DFT results

With AK13, we obtain for a neutral nitrogen interstitial (Nᵢ) in monoclinic Ga₆AlN₇ (Cm) (28 atoms/cell) a net spin magnetic moment per cell of 1 μ_B and a highest spin magnetic moment among all atomic sites of 0.489 μ_B. Calculations on Sr2Zn3Ga5 (P-4m2) with r²SCAN (remark: doubtful) yield a density of electronic states g(E) within roughly 0.4 eV on either side of the Fermi level of 0.301 states/eV per atom. Calculations on a neutral fluorine vacancy (V(F)) (4-fold site) in monoclinic Cs₂KCdF₆ (C2/m) (30-atom supercell, referenced to the pure elements) with HSE06 (remark: doubtful: it includes the strain energy of another functional's geometry) yield a defect formation enthalpy ΔH_f of -0.4 eV. With r²SCAN, we obtain for a magnesium-for-zinc substitution (Mg(Zn)) in orthorhombic LaPt₄Zn (Cmmm) (substituted fraction x = 1/6) a density of electronic states g(E) within roughly 0.4 eV on either side of the Fermi level of 0.393 states/eV per atom.